Simulation summary

We ran DFT-r2SCAN on an O atom (bonded to 2 In and 1 Ga; to 2 In, 1 Ga and 1 Zn without the defect; 3.64 Å from the defect) at interstitial H (charge -1; as a hydroxyl; nearest metals Ga at 2.3 Å, Ga at 2.5 Å, In at 2.6 Å, In at 3.1 Å and In at 3.2 Å) in In-Ga-Zn oxide (amorphous, 3:2:1 metal atomic ratio) (remark: not checked against measurements; a learned potential made the glass; metals trap two of the electrons, and in HSE06 such forms are almost never as stable as charge +1; includes a lasting rearrangement of the glass; without the cell's charged background, about 0.2 eV higher per unit of positive charge; with the core hole its sign may differ) and found that its initial-state O 1s binding-energy shift (relative to its element's mean in the defect-free film) is -0.17 eV and its initial-state O 1s binding-energy shift (relative to the same atom without the defect) is 0.03 eV. When an O atom (bonded to 2 Ga and 1 Zn; 2.79 Å from the defect) at an O vacancy holding one H (charge -1; as H on metal; the missing O was bonded to 1 In and 2 Ga; nearest metals Ga at 1.7 Å, Ga at 2.1 Å, Ga at 2.5 Å, In at 3.2 Å and In at 3.4 Å) in In-Ga-Zn oxide (amorphous, 1:2:1 metal atomic ratio) is calculated with DFT-r2SCAN (remark: not checked against measurements; a learned potential made the glass; metals trap two of the electrons, and in HSE06 such forms are almost never as stable as charge +1; includes a lasting rearrangement of the glass; without the cell's charged background, about 0.2 eV higher per unit of positive charge; with the core hole its sign may differ), the initial-state O 1s binding-energy shift (relative to its element's mean in the defect-free film) is -0.34 eV and the initial-state O 1s binding-energy shift (relative to the same atom without the defect) is 0.00 eV. When an O atom (bonded to 2 In and 2 Zn; 3.40 Å from the defect) at interstitial H (charge -1; as a hydroxyl; nearest metals Zn at 2.5 Å, In at 2.8 Å, Zn at 2.9 Å, Zn at 3.1 Å and In at 3.1 Å) in amorphous In-Zn oxide (In:Zn = 1:2) is calculated with DFT-r2SCAN (remark: not checked against measurements; a learned potential made the glass; it may ionize in a larger cell; metals trap two of the electrons, and in HSE06 such forms are almost never as stable as charge +1; without the cell's charged background, about 0.2 eV higher per unit of positive charge; with the core hole its sign may differ), the initial-state O 1s binding-energy shift (relative to its element's mean in the defect-free film) is -0.02 eV and the initial-state O 1s binding-energy shift (relative to the same atom without the defect) is 0.04 eV. When an O atom (bonded to 3 Ga; 3.81 Å from the defect) at an O vacancy (charge 0; the missing O was bonded to 3 Ga; nearest metals Ga at 1.4 Å, Ga at 1.7 Å, Ga at 2.5 Å, Ga at 3.3 Å and Ga at 3.4 Å) in a-Ga2O3 is calculated with DFT-r2SCAN (remark: not checked against measurements; a learned potential made the glass; with the core hole its sign may differ), the initial-state O 1s binding-energy shift (relative to its element's mean in the defect-free film) is -0.15 eV and the initial-state O 1s binding-energy shift (relative to the same atom without the defect) is -0.12 eV. We ran DFT-r2SCAN on an O atom (bonded to 3 Ga; 3.34 Å from the defect) at an O vacancy with one H 2.9 Å away (charge -1; as H on metal; the missing O was bonded to 4 Ga; the metals nearest to the vacant site are Ga at 1.4 Å, Ga at 1.5 Å, Ga at 2.4 Å, Ga at 3.5 Å and Ga at 3.8 Å) in amorphous In-Ga oxide (In:Ga = 1:5) (remark: not checked against measurements; a learned potential made the glass; metals trap two of the electrons, and in HSE06 such forms are almost never as stable as charge +1; without the cell's charged background, about 0.2 eV higher per unit of positive charge; with the core hole its sign may differ) and found that its initial-state O 1s binding-energy shift (relative to its element's mean in the defect-free film) is 0.30 eV and its initial-state O 1s binding-energy shift (relative to the same atom without the defect) is -0.18 eV. We ran DFT-r2SCAN on an O atom (neighbours Ga at 1.83 Å (which has 4 O), Ga at 1.86 Å (5 O), Ga at 2.05 Å (5 O); H at 2.28 Å; 2.28 Å from the defect) at interstitial H (charge -1; as H on metal; nearest metals Ga at 1.5 Å, Ga at 1.7 Å, Ga at 2.9 Å, In at 3.0 Å and In at 3.3 Å) in amorphous In-Ga oxide (In:Ga = 1:1) (remark: not checked against measurements; a learned potential made the glass; usually not the lowest form at this charge; without the cell's charged background, about 0.2 eV higher per unit of positive charge; with the core hole its sign may differ) and found that its initial-state O 1s binding-energy shift (relative to its element's mean in the defect-free film) is -0.18 eV and its initial-state O 1s binding-energy shift (relative to the same atom without the defect) is -0.34 eV. We ran DFT-r2SCAN on an O atom (bonded to 3 Ga; to 2 Ga without the defect; 3.70 Å from the defect) at interstitial H (charge -1; as H on metal; nearest metals Ga at 1.7 Å, Ga at 1.9 Å, Ga at 2.7 Å, Ga at 3.3 Å and Ga at 3.4 Å) in a-GaZnO (Ga:Zn = 5:1) (remark: not checked against measurements; a learned potential made the glass; usually not the lowest form at this charge; without the cell's charged background, about 0.2 eV higher per unit of positive charge; with the core hole its sign may differ) and found that its initial-state O 1s binding-energy shift (relative to its element's mean in the defect-free film) is -0.72 eV and its initial-state O 1s binding-energy shift (relative to the same atom without the defect) is 0.01 eV. When an O atom (bonded to 2 In and 1 Ga; 3.11 Å from the defect) at an O vacancy holding one H (charge -1; as H on metal; the missing O was bonded to 2 In and 2 Zn; nearest metals Zn at 1.8 Å, Zn at 1.9 Å, In at 2.1 Å, In at 2.6 Å and Zn at 3.7 Å) in In-Ga-Zn oxide (amorphous, 3:1:1 metal atomic ratio) is calculated with DFT-r2SCAN (remark: not checked against measurements; a learned potential made the glass; it may ionize in a larger cell; metals trap two of the electrons, and in HSE06 such forms are almost never as stable as charge +1; without the cell's charged background, about 0.2 eV higher per unit of positive charge; with the core hole its sign may differ), the initial-state O 1s binding-energy shift (relative to its element's mean in the defect-free film) is 0.30 eV and the initial-state O 1s binding-energy shift (relative to the same atom without the defect) is 0.08 eV. We ran DFT-r2SCAN on an O atom (bonded to 2 In and 2 Zn; 3.59 Å from the defect) at interstitial H (charge -1; as H on metal; nearest metals Zn at 1.6 Å, In at 2.2 Å, Zn at 2.6 Å, Ga at 2.7 Å and Ga at 3.1 Å) in In-Ga-Zn oxide (amorphous, 1:3:6 metal atomic ratio) (remark: not checked against measurements; a learned potential made the glass; usually not the lowest form at this charge; includes a lasting rearrangement of the glass; without the cell's charged background, about 0.2 eV higher per unit of positive charge; with the core hole its sign may differ) and found that its initial-state O 1s binding-energy shift (relative to its element's mean in the defect-free film) is -0.18 eV and its initial-state O 1s binding-energy shift (relative to the same atom without the defect) is -0.10 eV. When an O atom (bonded to 3 In and 1 Ga; 3.65 Å from the defect) at an O vacancy with one H 3.7 Å away (charge -1; as H on metal; the missing O was bonded to 4 In; the metals nearest to the vacant site are Ga at 1.7 Å, In at 1.7 Å, In at 1.8 Å, In at 3.2 Å and Zn at 3.6 Å) in In-Ga-Zn oxide (amorphous, 4:1:1 metal atomic ratio) is calculated with DFT-r2SCAN (remark: not checked against measurements; a learned potential made the glass; it may ionize in a larger cell; metals trap two of the electrons, and in HSE06 such forms are almost never as stable as charge +1; without the cell's charged background, about 0.2 eV higher per unit of positive charge; with the core hole its sign may differ), the initial-state O 1s binding-energy shift (relative to its element's mean in the defect-free film) is -0.19 eV and the initial-state O 1s binding-energy shift (relative to the same atom without the defect) is -0.19 eV. When an O atom (bonded to 3 In and 1 Ga; 3.41 Å from the defect) at interstitial H (charge -1; as a hydroxyl; nearest metals In at 2.5 Å, In at 2.5 Å, In at 2.8 Å, In at 3.0 Å and In at 3.3 Å) in a-InGaO (In:Ga = 3:1) is calculated with DFT-r2SCAN (remark: not checked against measurements; a learned potential made the glass; it may ionize in a larger cell; metals trap two of the electrons, and in HSE06 such forms are almost never as stable as charge +1; includes a lasting rearrangement of the glass; without the cell's charged background, about 0.2 eV higher per unit of positive charge; with the core hole its sign may differ), the initial-state O 1s binding-energy shift (relative to its element's mean in the defect-free film) is 0.26 eV and the initial-state O 1s binding-energy shift (relative to the same atom without the defect) is -0.07 eV. We ran DFT-r2SCAN on an O atom (bonded to 2 In and 2 Ga; 3.44 Å from the defect) at an O vacancy holding one H (charge -1; as H on metal; the missing O was bonded to 3 In and 1 Ga; nearest metals In at 1.9 Å, Ga at 2.1 Å, In at 2.1 Å, In at 2.6 Å and In at 3.3 Å) in a-InGaO (In:Ga = 2:1) (remark: not checked against measurements; a learned potential made the glass; the structure isn't a minimum in HSE06; it may ionize in a larger cell; metals trap two of the electrons, and in HSE06 such forms are almost never as stable as charge +1; without the cell's charged background, about 0.2 eV higher per unit of positive charge; with the core hole its sign may differ) and found that its initial-state O 1s binding-energy shift (relative to its element's mean in the defect-free film) is -0.07 eV and its initial-state O 1s binding-energy shift (relative to the same atom without the defect) is -0.10 eV. We ran DFT-r2SCAN on an O atom (bonded to 2 In and 1 Ga; 2.98 Å from the defect) at an O vacancy holding two H (charge +2; as one H on metal and a hydroxyl; the missing O was bonded to 1 In, 1 Ga and 1 Zn; nearest metals Ga at 2.0 Å, In at 2.2 Å, Zn at 2.2 Å, Ga at 3.2 Å and Ga at 3.8 Å) in In-Ga-Zn oxide (amorphous, 1:4:1 metal atomic ratio) (remark: not checked against measurements; a learned potential made the glass; without the cell's charged background, about 0.2 eV higher per unit of positive charge; with the core hole its sign may differ) and found that its initial-state O 1s binding-energy shift (relative to its element's mean in the defect-free film) is 0.03 eV and its initial-state O 1s binding-energy shift (relative to the same atom without the defect) is -0.17 eV. We ran DFT-r2SCAN on an O atom (bonded to 3 Ga; 3.79 Å from the defect) at an O vacancy with one H 3.5 Å away (charge -1; as H on metal; the missing O was bonded to 2 Ga and 1 Zn; the metals nearest to the vacant site are Ga at 1.3 Å, Ga at 1.8 Å, Zn at 2.1 Å, Ga at 3.2 Å and Ga at 3.5 Å) in amorphous Ga-Zn oxide (Ga:Zn = 2:1) (remark: not checked against measurements; a learned potential made the glass; metals trap two of the electrons; without the cell's charged background, about 0.2 eV higher per unit of positive charge; with the core hole its sign may differ) and found that its initial-state O 1s binding-energy shift (relative to its element's mean in the defect-free film) is 0.12 eV and its initial-state O 1s binding-energy shift (relative to the same atom without the defect) is 0.03 eV. When an O atom (bonded to 3 In and 1 Zn; 3.27 Å from the defect) at an O vacancy holding two H (charge +2; as one H on metal and a hydroxyl; the missing O was bonded to 2 Ga and 1 Zn; nearest metals Ga at 1.8 Å, Zn at 1.9 Å, Ga at 2.8 Å, Ga at 3.2 Å and In at 3.5 Å) in In-Ga-Zn oxide (amorphous, 10:1:1 metal atomic ratio) is calculated with DFT-r2SCAN (remark: not checked against measurements; a learned potential made the glass; without the cell's charged background, about 0.2 eV higher per unit of positive charge; with the core hole its sign may differ), the initial-state O 1s binding-energy shift (relative to its element's mean in the defect-free film) is 0.42 eV and the initial-state O 1s binding-energy shift (relative to the same atom without the defect) is 0.03 eV. We ran DFT-r2SCAN on an O atom (bonded to 2 In and 1 Zn; 2.10 Å from the defect) at interstitial H (charge -1; as a hydroxyl; nearest metals Zn at 2.4 Å, Zn at 2.5 Å, Zn at 2.5 Å, Zn at 2.6 Å and In at 3.0 Å) in a-InZnO (In:Zn = 2:1) (remark: not checked against measurements; a learned potential made the glass; it may ionize in a larger cell; metals trap two of the electrons, and in HSE06 such forms are almost never as stable as charge +1; without the cell's charged background, about 0.2 eV higher per unit of positive charge; with the core hole its sign may differ) and found that its initial-state O 1s binding-energy shift (relative to its element's mean in the defect-free film) is -0.07 eV and its initial-state O 1s binding-energy shift (relative to the same atom without the defect) is 0.04 eV. We ran DFT-r2SCAN on an O atom (bonded to 4 In; 3.52 Å from the defect) at an O vacancy holding one H (charge -1; as H on metal; the missing O was bonded to 3 In; nearest metals In at 1.7 Å, In at 1.9 Å, In at 2.3 Å, Zn at 3.0 Å and In at 3.8 Å) in a-InZnO (In:Zn = 5:1) (remark: not checked against measurements; a learned potential made the glass; it may ionize in a larger cell; metals trap two of the electrons, and in HSE06 such forms are almost never as stable as charge +1; without the cell's charged background, about 0.2 eV higher per unit of positive charge; with the core hole its sign may differ) and found that its initial-state O 1s binding-energy shift (relative to its element's mean in the defect-free film) is 0.05 eV and its initial-state O 1s binding-energy shift (relative to the same atom without the defect) is 0.03 eV. We ran DFT-r2SCAN on an O atom (bonded to 3 In; 2.80 Å from the defect) at interstitial H (charge -1; as H on metal; nearest metals Ga at 1.6 Å, In at 2.0 Å, Zn at 3.0 Å, Ga at 3.1 Å and In at 3.5 Å) in In-Ga-Zn oxide (amorphous, 2:3:1 metal atomic ratio) (remark: not checked against measurements; a learned potential made the glass; usually not the lowest form at this charge; includes a lasting rearrangement of the glass; without the cell's charged background, about 0.2 eV higher per unit of positive charge; with the core hole its sign may differ) and found that its initial-state O 1s binding-energy shift (relative to its element's mean in the defect-free film) is -0.32 eV and its initial-state O 1s binding-energy shift (relative to the same atom without the defect) is 0.12 eV.